Simulation summary

W₂HfS₅Te [Cm, monoclinic]
functional: LDA
calculated VBM–CBM gap: 0.25 eV

Ca₃CdO₄ [Pmmm, orthorhombic]
functional: HSE06
E_f: -2.55 eV per atom